crystal; space group; system; functional; remark; result
RuAsSe; P2₁; +2% (001) biaxial strain; r2SCAN-L; -; "energy relative to the unstrained cell 13.04 meV/atom; mean in-plane stress, positive in tension 5.740 GPa"
K3SeO4F; I4/mcm; +1.5% shear strain between [100] and [001]; r²SCAN; -; "energy relative to the unstrained cell 0.312 meV/atom; shear stress 0.383 GPa"
Sc₈BiSbTe₆; Fmm2; uniaxially strained by +2% along [010]; SevenNet-0 (machine-learned potential); -; "energy relative to the unstrained cell 1.881 meV/atom; uniaxial stress, positive in tension 1.180 GPa"
Ge₇C; P4̄3m; +0.8% (111) biaxial strain; CHGNet 0.3.0 (machine-learned potential); -; "energy relative to the unstrained cell 0.255 meV/atom; mean in-plane stress, positive in tension 0.290 GPa"
tetragonal CaTiO3; I4/mcm; +1.6% uniaxial strain along [100]; r²SCAN; -; "energy relative to the unstrained cell 2.081 meV/atom; uniaxial stress, positive in tension 3.964 GPa"
Ta₃NbO₁₀; Cm; under biaxial strain of +1.6% in the (001) plane, other dimensions fixed; PET-OMat-S+D3(BJ) (machine-learned potential); -; "energy relative to the unstrained cell 11.98 meV/atom; mean in-plane stress, positive in tension 8.238 GPa"
Cu₂CdSiTe₄; Ama2; strained +4.5% in shear between [100] and [010]; PET-OMat-S (machine-learned potential); -; "energy relative to the unstrained cell 2.520 meV/atom; shear stress 0.619 GPa"
CsRbPb₂Br₆; P4/mmm; strained +3.6% in shear between [110] and [001]; PBEsol; -; "energy relative to the unstrained cell 0.589 meV/atom; shear stress 0.132 GPa"
Pd₄Ag₅; C2/m; under biaxial strain of +1.5% in the (001) plane, other dimensions fixed; EAM (force field); -; "energy relative to the unstrained cell 6.155 meV/atom; mean in-plane stress, positive in tension 3.938 GPa"
Ba2La2O5; P21/c; -0.75% biaxial strain in the (001) plane; PBEsol; -; "energy relative to the unstrained cell 0.989 meV/atom; mean in-plane stress, positive in tension -1.051 GPa"
CrCo₈; I4/mmm; uniaxially strained by +1.6% along [100]; SevenNet-0 (machine-learned potential); -; "energy relative to the unstrained cell 1.088 meV/atom; uniaxial stress, positive in tension 2.036 GPa"
HP-clinoenstatite magnesium metasilicate; -; strained +3.6% in shear between [001] and [010]; r²SCAN; -; "energy relative to the unstrained cell 4.134 meV/atom; shear stress 3.654 GPa"
Hg₂PoTe; P4/mmm; uniaxially strained by +1% along [110]; PET-MAD-S 1.6 (machine-learned potential); -; "energy relative to the unstrained cell 0.428 meV/atom; uniaxial stress, positive in tension 0.422 GPa"
Ba₃Sc₂Bi₄; C2/m; -0.75% (100) biaxial strain; PBEsol; -; "energy relative to the unstrained cell 0.857 meV/atom; mean in-plane stress, positive in tension -0.428 GPa"
TiWN₂; P3m1; uniaxially strained by +0.8% along [11̄00]; MACE-MPA-0 (machine-learned potential); doubtful: it relaxed to a cell whose proportions differ from the given one's by over 8%; "energy relative to the unstrained cell -0.696 meV/atom; uniaxial stress, positive in tension -1.349 GPa"
RuCo₂Ni₂Si₁₀; R3m; -2.4% (0001) biaxial strain; MACE-MPA-0 (machine-learned potential); -; "energy relative to the unstrained cell 11.80 meV/atom; mean in-plane stress, positive in tension -5.802 GPa"